Calculated properties

V3Mo2N5 (R-3m), on the lattice of Ti3Mo2N5 by DFT (PBEsol) -> magnetic moment 0.10 μB per atom
hexagonal AgNiO₂ (P6₃/mmc, #194), constrained to the AuNiO₂ lattice by DFT (PBEsol) -> magnetic moment 0.18 μB per atom